First-principles data

| Compound | Space group | System | Functional | Remark | Result |
|---|---|---|---|---|---|
| Ca2BiF (110) | P21/c | 10.6 Å slab | HSE | - | theoretical Eg^dir 1.315 eV |
| NiIn2Te4 | I-4 | neutral Te-on-In antisite (site 1 of 2), 35-atom cell | DFT-LDA | - | near-Fermi-level density of states (DOS, window half-width ≈ 0.4 eV) 0.705 states/eV per atom |
| Mg3Se2S | Pm | - | GGA-PBEsol | - | E_mix (ref. MgSe and MgS, both R3m) 5.580 meV atom⁻¹ |
| MgCdZn2Se4 | Pmm2 | neutral interstitial Se, 32-atom cell, μi = μi(pure element) | MS-PBEl | doubtful: it includes the strain energy of another functional's geometry | defect formation enthalpy ΔHf 1.58 eV |